First-principles data

transition-state theory on HSE06-D3(BJ)//r²SCAN+rVV10 gives the reaction O-H* + MoCl5 → O-MoCl4* + HCl at a full inhibitor layer of (dimethylamino)trimethylsilane (bound by SiMe3(NMe2) + H* → SiC3H9* + C2H7N; 2.8 per nm²) on a-SiO2 (4.1 OH/nm²) (cell footprint 1.45 nm², gas pressure set to 10 Pa) (remark: not checked against measurements; an unconfirmed saddle; one patch of a glass that a learned potential made; the separated products may be too high; the slab has a lower form; with estimated vibrations) a log10 of the net rate per site in s⁻¹ at 250 °C, ignoring competing reactions of -17.6, a log10 of the net rate per site in s⁻¹ at 400 °C, ignoring competing reactions of -13.8 and a log10 of the net rate per site in s⁻¹ at 550 °C, ignoring competing reactions of -11.4.